With vdW-DF-cx, we obtain for tetragonal Sb1 Sc5 Te4 in I4/m, No. 87 (remark: doubtful: it includes the strain energy of another functional's geometry) an enthalpy of formation of -1.16 eV per atom.